First-principles data

We ran TPSS on tetragonal AlHf4N4 (space group I4/m) (lattice fixed to that of ScHf4N4) and found that its average DOS within approximately ±0.2 eV of the Fermi level is 0.390 states/eV per atom.
When Cu2Au (space group Cmcm) is calculated with vdW-DF3-opt1, the average DOS within approximately ±0.2 eV of the Fermi level is 0.318 states/eV per atom.
We ran DFT (PBEsol) on tetragonal Cd3Pt4Al (space group I4/mmm) and found that its average DOS within approximately ±0.2 eV of the Fermi level is 0.248 states/eV per atom, its G_VRH is 62.22 GPa, its VRH-averaged elastic modulus E is 167.1 GPa, its elastic modulus C11 is 234.9 GPa, its elastic modulus C12 is 146.4 GPa and its elastic modulus C13 is 146.3 GPa.
When tetragonal NbCuRhAl (space group P4mm) is calculated with HISS+SOC, the average DOS within approximately ±0.2 eV of the Fermi level is 0.442 states/eV per atom and the average band velocity magnitude at E_F is 5.029 10⁵ m/s.
When tetragonal SrAuZn2Ge (space group I4mm) (lattice fixed to that of CaAuZn2Ge) is calculated with WC, the average DOS within approximately ±0.2 eV of the Fermi level is 0.302 states/eV per atom.
When L12 NbRu3 (space group Pm-3m) (-0.8% biaxial strain parallel to (111)) is calculated with hybrid DFT (HSE06), the average DOS within approximately ±0.2 eV of the Fermi level is 0.869 states/eV per atom, the average band velocity magnitude at E_F is 6.156 10⁵ m/s, the energy difference ΔE with respect to the unstrained lattice is 3.676 meV/atom and the half-trace of the in-plane stress tensor (compression negative) is -5.244 GPa.
When cubic HfMnAuRh (space group F-43m) (lattice fixed to that of HfMnRuRh) is calculated with hybrid DFT (HSE06), the average DOS within approximately ±0.2 eV of the Fermi level is 0.422 states/eV per atom, the degree of spin polarisation around E_F is -8.87 % and the maximum spin magnetic moment on a single atom is 4.390 μ_B.
We ran SG4 on trigonal Ga2AlP2As (space group P-3m1) (lattice fixed to that of In2AlP2As) and found that its average DOS within approximately ±0.2 eV of the Fermi level is 0.484 states/eV per atom.